We ran DFT-r2SCAN on BaMnZnF6 (P312, No. 149) and found that its calculated widest DOS gap near the Fermi level EF is 2.831 eV and its calculated energy separation between the highest filled and lowest empty states is 2.831 eV.
We ran DFT-PBEsol on InCdTiCl6 (P312) and found that its calculated widest DOS gap near the Fermi level EF is 1.273 eV and its calculated energy separation between the highest filled and lowest empty states is 0.000 eV.
We ran HSE12 on ZrS3 (P21/m) and found that its calculated widest DOS gap near the Fermi level EF is 2.274 eV and its calculated energy separation between the highest filled and lowest empty states is 2.274 eV. Measurements on it find an optical gap of 2.17 eV (monoclinic, single crystal, optical transmission).
When Ag substituting for Ca (4-fold site) in Ca3SnF2 (Cmcm) (1 in 12) is calculated with GAM, the calculated widest DOS gap near the Fermi level EF is 0.292 eV and the calculated energy separation between the highest filled and lowest empty states is 0.000 eV.